Simulation summary

low-density a-InGaZnO4 model with ρ = 5.24 g·cm⁻³, O atom (bonded to 1 In and 2 Ga; 3.11 Å from the defect) (the lower in coupling of 2 such) at an O vacancy (charge 0; the missing O was bonded to 2 In and 1 Ga; nearest metals In at 2.4 Å, In at 2.5 Å, Ga at 3.1 Å, Ga at 3.4 Å and In at 3.5 Å) / HSE06 on r²SCAN geometries (remark: such values missed their lab check; a learned potential made the glass) / ¹⁷O NMR quadrupolar coupling parameter C_Q 5.09 MHz
In-Ga-Zn oxide (amorphous, 1:3:6 metal atomic ratio), O atom (bonded to 1 Ga and 2 Zn; 3.46 Å from the defect) at an O vacancy (charge 0; the missing O was bonded to 2 Ga and 1 Zn; nearest metals Ga at 1.3 Å, Ga at 1.7 Å, Zn at 2.3 Å, Ga at 3.1 Å and Zn at 3.1 Å) / LAK on r²SCAN geometries (remark: such values missed their lab check; a learned potential made the glass) / ¹⁷O NMR quadrupolar coupling parameter C_Q 4.53 MHz
amorphous indium-gallium oxide (2:1 In:Ga), O atom (bonded to 4 In; 3.80 Å from the defect) at interstitial H (charge -1; as a hydroxyl; nearest metals Ga at 2.4 Å, In at 2.6 Å, In at 2.6 Å, Ga at 2.8 Å and In at 2.9 Å) / DFT (r2SCAN) (remark: such values missed their lab check; a learned potential made the glass; metals trap two of the electrons, and in HSE06 such forms are almost never as stable as charge +1) / ¹⁷O NMR quadrupolar coupling parameter C_Q 1.76 MHz / ηQ 0.63
In-Ga-Zn oxide (amorphous, 3:2:1 metal atomic ratio), O atom (bonded to 1 In and 2 Ga; 3.28 Å from the defect) at an O vacancy (charge +2; the missing O was bonded to 2 In and 1 Zn; nearest metals In at 2.3 Å, In at 2.6 Å, Zn at 2.8 Å, Ga at 2.9 Å and Ga at 3.4 Å) / HSE06 on r²SCAN geometries (remark: such values missed their lab check; a learned potential made the glass) / ¹⁷O NMR quadrupolar coupling parameter C_Q 4.58 MHz
In-Ga-Zn oxide (amorphous, 1:1:2 metal atomic ratio), O atom (bonded to 1 In, 2 Ga and 1 Zn at 1.87 to 2.28 Å), pristine structure from quench run 5 / LAK on r²SCAN geometries (remark: such values missed their lab check; a learned potential made the glass) / ¹⁷O NMR quadrupolar coupling parameter C_Q 1.60 MHz
amorphous indium-gallium oxide (1:5 In:Ga), O atom (bonded to 3 Ga at 1.88 to 2.05 Å), pristine structure from quench run 1 / HSE06 on r²SCAN geometries (remark: such values missed their lab check; a learned potential made the glass) / ¹⁷O NMR quadrupolar coupling parameter C_Q 3.19 MHz
In-Ga-Zn oxide (amorphous, 2:1:1 metal atomic ratio), O atom (bonded to 3 In at 2.07 to 2.18 Å), pristine structure from quench run 1 / LAK on r²SCAN geometries (remark: such values missed their lab check; a learned potential made the glass) / ¹⁷O NMR quadrupolar coupling parameter C_Q 4.16 MHz
amorphous In-Ga-Zn oxide (In:Ga:Zn = 4:1:1), O atom (bonded to 4 In at 2.17 to 2.53 Å), defect-free, quenched sample 1 / HSE06 on r²SCAN geometries (remark: such values missed their lab check; a learned potential made the glass) / ¹⁷O NMR quadrupolar coupling parameter C_Q 5.83 MHz
amorphous In-Ga oxide (In:Ga = 3:1), O atom (bonded to 4 In; 3.77 Å from the defect) at an O vacancy holding two H (charge +2; as one H on metal and a hydroxyl; the missing O was bonded to 1 In and 2 Ga; nearest metals In at 1.8 Å, Ga at 1.8 Å, Ga at 2.7 Å, Ga at 2.9 Å and Ga at 3.5 Å) / HSE06 on r²SCAN geometries (remark: such values missed their lab check; a learned potential made the glass) / ¹⁷O NMR quadrupolar coupling parameter C_Q 2.15 MHz
amorphous In-Zn oxide (In:Zn = 1:1), O atom (neighbours Zn at 1.91 Å (which has 4 O), Zn at 2.00 Å (4 O), In at 2.11 Å (6 O); 2.09 Å from the defect) at an O vacancy holding one H (charge +1; as H on metal; the missing O was bonded to 1 In and 3 Zn; nearest metals Zn at 1.7 Å, In at 2.2 Å, Zn at 2.4 Å, Zn at 2.5 Å and In at 3.3 Å) / HSE06 on r²SCAN geometries (remark: such values missed their lab check; a learned potential made the glass) / ¹⁷O NMR quadrupolar coupling parameter C_Q 3.92 MHz / ηQ 0.67
amorphous In-Ga-Zn oxide (In:Ga:Zn = 1:3:2), O atom (bonded to 3 Ga; 2.81 Å from the defect) at an O vacancy holding one H (charge -1; as H on metal; the missing O was bonded to 1 In and 2 Ga; nearest metals Ga at 1.8 Å, Ga at 2.0 Å, Ga at 2.8 Å, In at 3.0 Å and Zn at 3.3 Å) / LAK on r²SCAN geometries (remark: such values missed their lab check; a learned potential made the glass; metals trap two of the electrons, and in HSE06 such forms are almost never as stable as charge +1; includes a lasting rearrangement of the glass) / ¹⁷O NMR quadrupolar coupling parameter C_Q 4.68 MHz
amorphous Ga2O3, O atom (bonded to 3 Ga; 3.30 Å from the defect) at interstitial H (charge +1; as a hydroxyl; nearest metals Ga at 2.5 Å, Ga at 2.7 Å, Ga at 2.8 Å, Ga at 2.8 Å and Ga at 2.8 Å) / DFT (r2SCAN) (remark: such values missed their lab check; a learned potential made the glass) / ¹⁷O NMR quadrupolar coupling parameter C_Q 4.04 MHz / ηQ 0.68
amorphous In-Ga-Zn oxide (In:Ga:Zn = 1:2:1), O atom (bonded to 1 Ga and 3 Zn at 1.91 to 2.10 Å), defect-free, quenched sample 2 / LAK on r²SCAN geometries (remark: such values missed their lab check; a learned potential made the glass) / ¹⁷O NMR quadrupolar coupling parameter C_Q -3.79 MHz
amorphous gallium-zinc oxide (5:1 Ga:Zn), O atom (bonded to 2 Ga and 1 Zn; 3.93 Å from the defect) at an O vacancy (charge +2; the missing O was bonded to 3 Ga and 1 Zn; nearest metals Ga at 2.1 Å, Ga at 2.3 Å, Ga at 2.8 Å, Zn at 2.9 Å and Ga at 3.1 Å) / DFT (r2SCAN) (remark: such values missed their lab check; a learned potential made the glass; includes a lasting rearrangement of the glass) / ¹⁷O NMR quadrupolar coupling parameter C_Q 5.45 MHz / ηQ 0.68
In-Ga-Zn oxide (amorphous, 2:1:2 metal atomic ratio), O atom (bonded to 2 In and 2 Ga; 3.21 Å from the defect) at interstitial H (charge +1; as a hydroxyl; nearest metals In at 2.5 Å, Zn at 2.7 Å, In at 2.8 Å, Ga at 2.9 Å and In at 3.1 Å) / LAK on r²SCAN geometries (remark: such values missed their lab check; a learned potential made the glass) / ¹⁷O NMR quadrupolar coupling parameter C_Q 4.16 MHz
In-Ga-Zn oxide (amorphous, 3:1:2 metal atomic ratio), O atom (bonded to 1 In and 3 Zn; 3.06 Å from the defect) at an O vacancy (charge 0; the missing O was bonded to 2 In, 1 Ga and 1 Zn; nearest metals Ga at 1.5 Å, In at 1.9 Å, Zn at 2.0 Å, In at 2.6 Å and Ga at 3.0 Å) / HSE06 on r²SCAN geometries (remark: such values missed their lab check; a learned potential made the glass) / ¹⁷O NMR quadrupolar coupling parameter C_Q -2.99 MHz